Calculated properties

## SnH2F2 (space group P21), sheet, 2 layers
rVV10 results
thickness t measured between outermost atomic centres: 12.38 Å
average interlayer spacing: 5.739 Å

## triclinic Hg10SSeTe8 (space group P1)
TM results
calculated highest occupied to lowest unoccupied eigenvalue gap: 0.000 eV

## rhombohedral BaNiO8Se2 (space group R-3), N-for-O substitution (N(O)) (3-fold site), 1 out of 32
r2SCAN+rVV10 results
net spin magnetic moment per cell: 9 μB
maximum site-projected spin moment: 1.757 μB

## monoclinic C3Hf2N4Zr5 (space group Cm), neutral vacant N site (Va(N)) (site 4 of 4), 42-atom cell, chemical potentials of the pure elements
PET-OMat-S (machine-learned potential) results
defect formation enthalpy ΔHf: 3.2 eV